crystal & space group & functional & permittivity at 633 nm (ε1) & permittivity at 633 nm (ε2) \\
\hline
VGeAs & P4/nmm, No. 129 & r²SCAN & 22 & 24 \\
BaRuGe2 & P21/m & r²SCAN & 3.2 & 17 \\
Mn3Ni5 & Cmmm, No. 65 & r²SCAN & 3.1 & 46 \\
Nb4Mn5Al & P4/mmm & r²SCAN & 5.5 & 33 \\